Calculated properties

pristine Au(111), ordered monolayer of the thiol C11H24OS (R-SH → RS* + ½ H2, R = 11-hydroxyundecyl), molecular coverage 3.92 nm⁻², 2 per periodic cell by BEEF-vdW on rev-vdW-DF2 geometries (remark: not checked against measurements; without the metal adatoms that real thiolates bind; without the herringbone reconstruction) → reaction energy per molecule relative to the uncoated surface and gas-phase molecules (negative = favorable) -0.77 eV
the gas-phase ion-pair formation e⁻ + In(NMe2)2 → In(NMe2)⁻ + NMe2⁺ (rearranged) + e⁻ by CCSD(T)//ωB97X-D3(BJ) (remark: not checked against measurements) → 0 K thermochemical limit for the reaction 6.24 eV